double perovskite Bi$_{2}$NiMnO$_{6}$ [P2$_{1}$/c] was studied in r2SCAN+rVV10, where its K$_{0}$ equals 180 GPa.
Within r2SCAN, Ti$_{2}$NbPd intermetallic [Fm-3m] is found to have a K$_{0}$ of 156 GPa.